DFT results

- h-boron nitride, complex formed by nitrogen-site oxygen and a boron-on-nitrogen antisite (ON–BN), at the measured lattice, charge -1: r2SCAN Bader charge of B (one atom 0.8 Å from the defect's centre) 0.78 e, Bader charge of B (one atom 1.3 Å from the defect's centre) 0.79 e, Bader charge of B (one atom 2.0 Å from the defect's centre, the lower in value of 2 sorts there) 0.96 e, Bader charge of B (one atom 2.0 Å from the defect's centre, the higher in value of 2 sorts there) 2.25 e, Bader charge of N (mean over 2 atoms 2.2 Å from the defect's centre) -2.23 e, Bader charge of B (one atom 2.7 Å from the defect's centre, the 3rd highest in value of 3 sorts there) 1.01 e
- clean GaAs(110) surface after uptake of 1.5 Br atoms/nm², 1.35 nm² cell: r2SCAN+rVV10 (remark: this method missed its lab check on level shifts) shift of the vacuum level from the unmodified surface (against the potential deep in the slab) 0.38 eV
- Si3N4/Al0.25Ga0.75N (polar faces), N atom (bonded to 3 Si at 1.70 to 1.78 Å; 1.8 Å from the defect's centre; 3.7 Å into the amorphous Si3N4 from the interface at the N face (000-1) of Al0.25Ga0.75N) at a Si dangling bond (backed by three N) (charge 0; spin moment 1 μB; 5.1 Å into the amorphous Si3N4 from the interface at the N face (000-1) of Al0.25Ga0.75N) in a stack: r2SCAN ΔSCF on HSE06 geometries (remark: atoms' shifts narrowly missed their lab check; one small model of the interface; the mean of any spin-split line) core-level N 1s binding-energy shift (relative to the same atom without the defect) -0.07 eV
- amorphous In2O3, In atom (bonded to 6 O; 2.37 Å from the defect) at an O vacancy holding one H (charge +1; as H on metal; the missing O was bonded to 4 In; nearest metals In at 2.3 Å, In at 2.4 Å, In at 2.5 Å, In at 2.5 Å and In at 3.0 Å): r2SCAN (remark: such values missed their lab check, which had only other elements; a learned potential made the glass; the sign means little, as η is near 1) quadrupole coupling C_Q of ¹¹⁵In 97 MHz, field-gradient asymmetry η 0.96
- α-Al2O3 (R-3c), Cl on O's site next to Zr on Al's site, charge 0, spin 1, about C1 symmetry, nucleus: O with 3 Al at 1.78 to 1.92 Å and 1 Zr at 2.11 Å, 2.11 Å from the atom with the most spin: PBEsol on HSE06 geometries (remark: the ground state is unsure; the sign means little, as η is near 1) quadrupole coupling eQVzz/h of ¹⁷O 2.03 MHz
- clean m-ZrO2(-111), F atom (bonded to S, and to Zr of the surface) of intact adsorbed SF6, coverage 0.75 per nm²: r2SCAN on r2SCAN+rVV10 geometries Bader charge of F (ground state) -0.69 e
- B1 magnesium monoxide, magnesium-site chromium (CrMg), charge +2, spin 1, about C2h symmetry, nucleus: O with 1 Cr at 1.98 Å and 5 Mg at 2.12 to 2.27 Å, 1.98 Å from the atom with the most spin, mean of 2 alike: r2SCAN on HSE06 geometries quadrupole coupling eQVzz/h of ¹⁷O -3.16 MHz, net spin on the atom (in its Voronoi cell) 0.042 electrons
- clean Pt(111), F atom (bonded to Pt of the surface) of the adsorbed product of the step MoF6 → MoF5* + F*, coverage 0.94 per nm²: PBEsol ΔSCF on r2SCAN+rVV10 geometries (remark: its lab check passed, but had no case like this; the program warned about the relaxation's electronic state; the product may have lower forms) core-level F 1s binding energy (from the Fermi level, calibrated to one measured line) 681.47 eV
- reaction Ru(hfac)2(CO)2* → Ru(hfac)2(CO)* + CO* on Ru(0001) precovered with 12.6 Si per nm², 1.59 nm² cell, hfac: hexafluoroacetylacetonate: RPBE//rev-vdW-DF2 (remark: an adsorbed state may be short-lived; the layer has a lower arrangement that the search missed; the surface itself rearranges; the search may have missed a lower arrangement of the layer; the reactant is unbound in this method, so this means little) activation barrier from the adsorbed reactant 1.29 eV
- CoSi2 (Fm-3m), Os on Co's site: RPBE on r2SCAN geometries (remark: not checked against measurements) solution energy (against bulk Os and bulk Co) 1.24 eV
- (101)-oriented α-cristobalite SiO2 with 4.9 single surface silanol groups per square nanometer, etch step (*CH2)SiF3 + HF(g) + NH3(g) → *CH3 + NH3(g) + SiF4(g) (HF breaking the last Si-C back bond, with NH3 as the proton's relay), 1.63 nm² cell: RPBE//r2SCAN+rVV10 (remark: r2SCAN+rVV10 missed its lab check on barriers; a barrierless path may exist; a higher saddle may lie on the way; a proton is already shared or passed in the adsorbed state; the saddle covers only a later part of the step) activation barrier (from the adsorbed state) 1.55 eV
- process S(O)2(OH)(OOH) + SiH2(OH)(PH2) → H2SO4 + SiH2(OH)(OPH2) in the aqueous phase, undissociated molecules at 1 mol/L in pure water, no explicit solvent: ωB97M-V/SMD//B3LYP-D4 (remark: checked against only a few measurements) Gibbs energy of reaction at 25 °C -421.1 kJ/mol, electronic energy of reaction -425.1 kJ/mol